{"compound": "tetragonal AgCuCdSiS₄", "space_group": "I4̄", "method": "Hartree-Fock", "remark": "doubtful: it relaxed to a cell whose proportions differ from the given one's by over 8%", "calculated band gap [eV]": 8.79}
{"compound": "cubic TiRhCuGa", "space_group": "F4̄3m", "system": "-1.2% (111) biaxial strain", "method": "r2SCAN+rVV10", "volume [Å³ per atom]": 13.5}
{"compound": "SrGa4O7", "space_group": "C2/c", "system": "+0.8% uniaxial strain along [001]", "method": "MACE-MPA-0+D3(BJ) (machine-learned potential)", "lowest optical phonon at the zone centre (negative if imaginary) [cm⁻¹]": 68.51}
{"compound": "orthorhombic MoPtNi₂", "space_group": "Pmm2", "method": "PBEsol", "density of states within about 0.2 eV of the Fermi level [states/eV per atom]": 0.818, "mean Fermi velocity [10⁵ m/s]": 3.605, "shear modulus (Hill average) [GPa]": 115.8, "Young's modulus (Hill average) [GPa]": 303.2, "Drude plasma energy (mean over directions) [eV]": 5.236, "resistivity times mean free path, ρλ (mean over directions) [10⁻¹⁶ Ω m²]": 8.280}
{"compound": "orthorhombic V₃C₂N", "space_group": "Immm", "system": "+1.5% (001) biaxial strain", "method": "r2SCAN", "density of states within about 0.2 eV of the Fermi level [states/eV per atom]": 0.634, "energy relative to the unstrained cell [meV/atom]": 8.044, "mean in-plane stress, positive in tension [GPa]": 9.640}
{"compound": "B1 CdS", "system": "+1% (111) biaxial strain", "method": "SCAN0", "calculated smallest direct gap [eV]": 3.575, "experiment": "unstrained CdS (P63mc): band gap 2.4 eV (bulk)"}
{"compound": "tetragonal Sr₄Sb₂O", "space_group": "I4mm", "system": "+2% strain along the [001] axis, no transverse cell relaxation", "method": "PBEsol", "remark": "doubtful", "mean electronic relative permittivity": 8.631, "long-wavelength refractive index (mean over directions)": 2.938}
{"compound": "tetragonal TaRuCu₂", "space_group": "I4/mmm", "method": "PET-MAD-S 1.6 (machine-learned potential)", "remark": "without LO-TO splitting", "highest zone-center phonon [cm⁻¹]": 236}
{"compound": "orthorhombic ZrAuAg₂", "space_group": "Pmm2", "method": "PBEsol", "remark": "without LO-TO splitting", "highest zone-center phonon [cm⁻¹]": 170}
{"compound": "MoV4", "space_group": "I4/m", "system": "on the lattice of MoFe4", "method": "r2SCAN", "calculated band gap [eV]": 0.00}
{"compound": "Ga3Al2N4P", "space_group": "R3m", "system": "-0.5% biaxial strain in the (10-10) plane", "method": "r2SCAN", "remark": "without LO-TO splitting", "highest zone-center phonon [cm⁻¹]": 762}
{"compound": "rhombohedral InGa₃Al₄Sb₈", "space_group": "R3m", "method": "LDA", "volume [Å³ per atom]": 28.8}
{"compound": "orthorhombic In₂Al₂N₃Sb", "space_group": "Pmm2", "method": "LDA", "formation energy [eV per atom]": -0.55}
{"compound": "Mg4Pd2SnGe", "space_group": "P-6m2", "method": "PET-MAD-S 1.6 (machine-learned potential)", "volume [Å³ per atom]": 19.0}
{"compound": "orthorhombic MgLaAgSiGe", "space_group": "C222₁", "method": "r2SCAN+SOC", "calculated band gap [eV]": 0.00}
{"compound": "hexagonal Pd₂Ge", "method": "BEEF-vdW", "formation energy [eV per atom]": -0.50}
{"compound": "HfTi2C3", "space_group": "P3m1", "method": "MS0", "electron effective mass [electron masses]": 0.54}
{"compound": "monoclinic Al₈P₃As₄Sb", "space_group": "Pm", "method": "HSE06", "formation energy [eV per atom]": -0.60}
{"compound": "CaAgSeI", "space_group": "R-3m", "method": "LDA", "remark": "without LO-TO splitting", "highest zone-center phonon [cm⁻¹]": 244}
{"compound": "cubic IrPdCuAl", "space_group": "F4̄3m", "method": "LDA (VWN)", "density of states within about 0.2 eV of the Fermi level [states/eV per atom]": 0.377, "mean Fermi velocity [10⁵ m/s]": 5.443}
{"compound": "NaCdP", "space_group": "P63/mmc", "method": "PET-OMAD-S (machine-learned potential)", "shear modulus (Hill average) [GPa]": 18.54, "Young's modulus (Hill average) [GPa]": 46.65, "elastic constant C11 [GPa]": 113.4, "elastic constant C12 [GPa]": 56.24, "elastic constant C13 [GPa]": 17.94, "elastic constant C33 [GPa]": 16.85}
{"compound": "HfSiO4", "space_group": "P21/m", "method": "DD-r2SCANH", "calculated band gap [eV]": 8.01, "experiment": "HfSiO4 (amorphous): band gap 6.0 eV"}
{"compound": "trigonal BaMgAg₂V₂O₈", "space_group": "P3̄", "system": "+1.5% axial strain in the [11̄00] direction", "method": "PBEsol", "remark": "without LO-TO splitting", "highest zone-center phonon [cm⁻¹]": 868}
{"compound": "tetragonal Ag₅SnSb", "space_group": "P4/mmm", "method": "PBEsol", "lowest optical phonon at the zone centre (negative if imaginary) [cm⁻¹]": 21.14}